Computed values

[PET-OMat-S (machine-learned potential)] TaCo6Ag5 (No. 65) (remark: without LO-TO splitting): highest zone-center phonon frequency = 221 cm⁻¹